Calculated properties

Crystal & Symmetry & System & Theory & Result \\
\hline
CaFeOSe & Pnma, orthorhombic & temperature: 300, mass of: O, mass: 64.0 & Boltzmann equation in r2SCAN, with O's mass set to 64 & mean width of the phonons, as a share of their frequency, at 300 K by the Boltzmann equation in r2SCAN, with one element's mass changed 1.77 %; share of the lattice thermal conductivity that is tunnelling between modes at 300 K by the Boltzmann equation in r2SCAN, with one element's mass changed 4.87 %; share of the heat-carrying phonons' scattering that is by four-phonon collisions at 300 K by the Boltzmann equation in r2SCAN, with one element's mass changed 9.7 %; free path beyond which half of the heat is carried at 300 K by the Boltzmann equation in r2SCAN, with one element's mass changed 30.8 nm \\
ZrTiN2 & R-3m, rhombohedral & - & r²SCAN & volume 11 Å³/atom \\
ScHf3N4 & Cmmm, orthorhombic & (021) surface plane & r²SCAN & work function 1.9 eV \\
ScFeAl & Amm2, orthorhombic & - & r²SCAN & net magnetic moment 0.6 μB/atom \\